Simulation summary

1. hexagonal Mg3Se2S in P63/mmc, hexagonal, ion: Mg, by: vacancy, directions: 1: a search for hops corrected in HSE06 (with a learned potential, which alone relaxed some or all structures) Em(V_Mg) along the lowest-barrier path (HSE06) 0.20 eV
2. trigonal MgBa2Cl6 in P-3, trigonal, ion: Mg, by: vacancy, directions: 1: a search for hops corrected in HSE06 (with a learned potential, which alone relaxed some or all structures) Em(V_Mg) along the lowest-barrier path (HSE06) 0.85 eV
3. trigonal MgPb2Cl6 in P-3, trigonal, ion: Mg, by: vacancy, directions: 1: a search for hops corrected in HSE06 (with a learned potential, which alone relaxed some or all structures) Em(V_Mg) along the lowest-barrier path (HSE06) 0.76 eV
4. orthorhombic Zn2MgCl6 in Pmmn, orthorhombic, ion: Mg, by: vacancy, directions: 1: a search for hops corrected in HSE06 (with a learned potential, which alone relaxed some or all structures) Em(V_Mg) along the lowest-barrier path (HSE06) 0.21 eV
5. cubic MgAg2Cl4 in Fd-3m, cubic, ion: Mg, by: vacancy, directions: 1: a search for hops corrected in HSE06 (with a learned potential, which alone relaxed some or all structures) Em(V_Mg) along the lowest-barrier path (HSE06) 0.46 eV